Computed values

crystal, system, method, remark, result
breaking of the Si-H bond of Si(OH)3-H by HF2⁻ ions accompanied by NH4⁺ in aqueous solution, "explicit solvation by 3 extra waters, 1 molar etchant in preassociated form, associative channel", ωB97M-V/C-PCM//B3LYP-D4, this method missed its lab check; the change with temperature is unreliable, log10 of the per-bond transition state theory rate in s⁻¹ at 80 °C with 1 M preformed etchant complex 2.3
Al(CH2CHCH2)I* dissociation to AlI* + CH2CHCH2* on NiAl(100)-Al, -, rev-vdW-DF2, this method puts whole depositions too far uphill, ΔrE for separately adsorbed species -0.70 eV
amorphous In-Zn oxide (In:Zn = 1:1), "O atom (neighbours Zn at 1.99 Å (which has 4 O), In at 2.13 Å (5 O), In at 2.14 Å (5 O), In at 2.15 Å (5 O); 2.81 Å from the defect) at an O vacancy (charge +2; the missing O was bonded to 3 In and 1 Zn; nearest metals In at 2.0 Å, Zn at 2.2 Å, In at 2.4 Å, In at 2.5 Å and In at 3.5 Å), 1 eV broadening, energy scale calibrated to ZnO's measured peak", r2SCAN with a full core hole, such values missed their lab check; a learned potential made the glass, oxygen K-edge XAS onset (0.25 Mb cross-section threshold) 532.16 eV; centroid energy of the O K-edge absorption spectrum between 528 and 548 eV 538.17 eV; O K-edge XAS peak position (1st of 2 peaks) 533.5 eV; position of the 2nd of 2 oxygen K-edge absorption peaks 535.6 eV
HfF4(-111), "reaction Hf* + 4 F* + 3 H2(g) → Hf vacancy + HfH3F(g) + 3 HF(g) at a top Hf atom (originally bonded to 6 F), 1.78 nm² cell", RPBE//r2SCAN+rVV10, r2SCAN+rVV10 missed its lab check on which materials etch, overall reaction energy per atom removed 7.64 eV